First-principles data

gallium zinc oxide (amorphous, 1 Ga per 2 Zn), Zn atom (bonded to 4 O; 3.26 Å from the defect) at interstitial H (charge -1; as H on metal; nearest metals Zn at 1.6 Å, Zn at 1.7 Å, Zn at 2.3 Å, Zn at 2.5 Å and Ga at 2.9 Å)
functional: DFT-r2SCAN
remark: not checked against measurements; a learned potential made the glass; usually not the lowest form at this charge; without the cell's charged background, about 0.2 eV higher per unit of positive charge; with the core hole its sign may differ
initial-state Zn 1s core-level binding energy shift relative to the Zn average in the defect-free film: 0.35 eV
initial-state ΔBE(Zn 1s) vs. the same atom without the defect: 0.15 eV

MoSe₂ (2H polytype, P63/mmc) containing 6.7×10²⁰ Os atoms per cm³ on 4.17% of its Mo lattice sites, bulk, neutral dopants in a periodic supercell, pristine r2SCAN+rVV10 lattice constants, C2v site symmetry, SOC neglected
functional: HSE06 on r2SCAN+rVV10 geometries
remark: not checked against measurements; another form is close in energy, and other methods may prefer it; other states lie between the host-like edges
calculated bandgap shift upon doping, measured between the host-like band edges: 0.026 eV
calculated gap between occupied and unoccupied bands of the doped supercell at the sampled k-points: 0.890 eV

interstitial O near the interface of amorphous HfO2 on monolayer WS2, 0.1 Å into the monolayer WS2 from interface 1, bonded to 1 S at charge 0, bonded to 1 H + 1 Hf at charge -2
functional: HSE06+D3(BJ)
remark: one site in one model; the defect moves or rebonds away from this site; its depth differs with its charge; this method missed its lab check
effective Hubbard correlation energy U of the defect at charge -1: -1.94 eV

wurtzite AlN with Y on 25% of the cation sites, with the dopants filling adjacent basal planes in turn, stress-free, Al36Y12N48 cell, lowest unconstrained path found for polarization reversal in 48 formula units
functional: DFT-r2SCAN
remark: not checked against measurements
switching barrier E_b: 36.7 meV per formula unit

non-crystalline Nb₂O₅, reaction Nb-O + H2S → Nb-SH + H-O of one molecule with one Nb-O bond, one scissile bond of 2.01 Å selected for a low-lying transition state, with 5 O around the target Nb and 2 Nb around the leaving O, whose other bond is at 151° to it
functional: PBE0-D3(BJ) on r2SCAN+rVV10 geometries
remark: a learned potential made the glass; the attacked bond doesn't fully break
calculated Γ-point band gap of the cell at the transition state: 4.66 eV
calculated cell bandgap at the Γ point after the reaction: 3.98 eV

monoclinic hafnium dioxide, N-Ta pair (NO–TaHf), on O bonded to 4 Hf at 2.20 Å on average, magnetization 1 μB per cell at charge +1 and 0 μB per cell at charge 0, not the lowest-energy form at charge +1
functional: DD-r2SCAN
remark: one charge is never the lowest (negative U)
charge-state transition level (+/0) referenced to the VBM: 1.73 eV
charge-state transition level (+/0) under the CBM: 4.85 eV

rutile SnO2 (P42/mnm), Nb on Sn's site, in its lowest form at each charge
functional: DFT-r2SCAN
remark: not checked against measurements
P_min (q = +1, E_F at VBM), lowest principal value of the elastic dipole tensor P_ij (P > 0 for expansion): -4.9 eV
intermediate principal component of the defect elastic dipole in charge state +1, Fermi energy at the valence-band maximum, positive for a defect that expands the host: -3.6 eV
P_1 in the +1 charge state for E_F = E_v (elastic dipole principal values ordered P_1 ≥ P_2 ≥ P_3, positive for dilatation of the crystal): -0.5 eV

a Ge dangling bond (backed by two Si and one Ge) near the interface of SiO2 on relaxed Si0.25Ge0.75(001), 1.4 Å into the Si0.25Ge0.75 from interface 1, total charge 0, reaction: Ge-H → bare Ge + H in a nearby bond
functional: HISS
remark: one path at one site in one model; more than one step, with one saddle converged; the same calculation in HSE06 missed its lab check
E_TS − E_IS: 2.50 eV
activation energy of the reverse reaction: 0.77 eV